Computed values

bilayer of boron phosphide on MoSSe (Se-Mo-S from the bottom) in AbA Ab stacking, stacking listed bottom to top, anions in uppercase, layers strained to a common in-plane lattice constant by r2SCAN+rVV10 (remark: not checked against measurements) => relative energy with respect to AbA Bc stacking 44.91 meV per unit cell, interlayer distance between facing atomic planes 3.680 angstrom, electrostatic potential of the top vacuum region relative to the bottom one -631.5 mV